With r²SCAN, we obtain for Cl incorporated on the S sublattice (Cl(S)) (site 2 of 4) in B2 S4 Sr1 (Cc) (1 in 24) a M_tot per cell of 1 μB and a largest local magnetic moment (spin contribution) of 0.264 μB.

With TM, we obtain for Fe incorporated on the Ge sublattice (Fe(Ge)) in Ga3 Ge2 O14 Sr3 Ta1 (P321) (1 in 4) a M_tot per cell of 4 μB and a largest local magnetic moment (spin contribution) of 3.026 μB.

Calculations on Ir incorporated on the Si sublattice (Ir(Si)) in orthorhombic magnesium silicon nitride (Pna2_1) (1 in 8) with r²SCAN yield a M_tot per cell of 1 μB and a largest local magnetic moment (spin contribution) of 0.397 μB.

Calculations on neutral S on the Sb site (S(Sb)) in SbSBr (antimony sulfobromide) (Pnma) (24-atom cell) with r2SCAN+D3(BJ) yield a M_tot per cell of 1 μB and a largest local magnetic moment (spin contribution) of 0.262 μB.

Calculations on As incorporated on the S sublattice (As(S)) (next to 4 Bi) in Bi2 S4 Sr1 (Cmcm) (6.25% As) with vdW-DF2 yield a M_tot per cell of 1 μB and a largest local magnetic moment (spin contribution) of 0.604 μB.

With r²SCAN, we obtain for a neutral P vacancy (site 1 of 4) in Ga3Al5N4P4 (Pm) (32-atom cell) a M_tot per cell of 0.996 μB and a largest local magnetic moment (spin contribution) of 0.122 μB.

With MS-B86bl, we obtain for O incorporated on the N sublattice (O(N)) (site 1 of 3) in NaC4N3 (sodium tricyanomethanide) (P-1) (1 in 18) a M_tot per cell of 1 μB and a largest local magnetic moment (spin contribution) of 0.312 μB.

Calculations on neutral Rb on the Ag site (Rb(Ag)) in Ag2 Fe1 O8 Rb1 V2 (P-3) (42-atom cell) with GGA-PBEsol (remark: not the ground state) yield a M_tot per cell of 15 μB and a largest local magnetic moment (spin contribution) of 3.788 μB.

With GGA-PBEsol, we obtain for As incorporated on the Se sublattice (As(Se)) (next to 1 Ga and 3 V) in Co1 Ga1 Se8 V3 (R3m) (1 in 16) a M_tot per cell of 5.806 μB and a largest local magnetic moment (spin contribution) of 0.876 μB.

Calculations on Ag incorporated on the Zn sublattice (Ag(Zn)) (site 3 of 6) in Mg1 O7 Zn6 (Cm) (1 in 18) with GGA-PBEsol yield a M_tot per cell of 1 μB and a largest local magnetic moment (spin contribution) of 0.258 μB.

Calculations on Cd incorporated on the Al sublattice (Cd(Al)) (site 2 of 4) in Al2 Se1 Te1 (P3m1) (1 in 16) with rev-vdW-DF2 (remark: doubtful: the moment doesn't fit the electron count, so bands are partly filled on this k-mesh) yield a M_tot per cell of 0.550 μB and a largest local magnetic moment (spin contribution) of 0.025 μB.

With SCAN, we obtain for Ta incorporated on the Pt sublattice (Ta(Pt)) in pyrite platinum pernitride (1 in 8) a M_tot per cell of 1 μB and a largest local magnetic moment (spin contribution) of 0.604 μB.

With GGA-PBEsol, we obtain for Co incorporated on the Cu sublattice (Co(Cu)) (site 2 of 2) in kesterite Cu2ZnGeTe4 (1 in 10) (remark: doubtful: the moment doesn't fit the electron count, so bands are partly filled on this k-mesh) a M_tot per cell of 1.707 μB and a largest local magnetic moment (spin contribution) of 1.398 μB.

With DFT-LDA, we obtain for Sb substituting for Zn (site 2 of 2) in Zn2SiO4 (R-3) (1 in 12) a M_tot per cell of 0.993 μB.

Calculations on Pb substituting for Na (site 1 of 2) in KNa2SbCl6 (R3) (1 in 8) with LDA (VWN) (remark: doubtful: the moment doesn't fit the electron count, so bands are partly filled on this k-mesh) yield a M_tot per cell of 0.820 μB and a largest local magnetic moment (spin contribution) of 0.102 μB.

With GGA-PBEsol, we obtain for As incorporated on the Se sublattice (As(Se)) (site 1 of 2) in Mg3 Se2 Te1 (Cc) (1 in 16) a M_tot per cell of 1 μB and a largest local magnetic moment (spin contribution) of 0.353 μB.